First-principles data

SnInTlHgI4 (Cm, no. 8) by DFT-LDA (remark: doubtful: it includes the strain energy of another functional's geometry) => ΔH_mix relative to HgTl2SnI4 (C2/m) and HgIn2SnI4 (C2/m) 0.794 meV per atom